NaGaI₃Br (P2₁/c)
functional: G0W0@r2SCAN (with r2SCAN's spin-orbit coupling added)
smallest direct bandgap in single-shot GW (G₀W₀) with spin–orbit effects: 4.68 eV
calculated minimum direct gap minus fundamental gap from G0W0 with spin-orbit coupling: 0.00 eV